Computed values

PbBi (P4/mmm, no. 123) was studied in r2SCAN+SOC, where its computed band-gap energy equals 0.00 eV.
P substituting for Sb (next to 1 Al and 3 Ga) in GaAl2Sb3 (P3m1) (1 in 12) was studied in PBE+D3(BJ), where its ΔE<sub>sub</sub> equals -0.30 eV.